Calculated properties

We ran DFT (r2SCAN) on ZrNbF6 in Fm-3m (remark: doubtful: a missing or small moment may come from starting with too little spin, or none) and found that its density of states within about 0.2 eV of the Fermi energy is 1.159 states/eV per atom.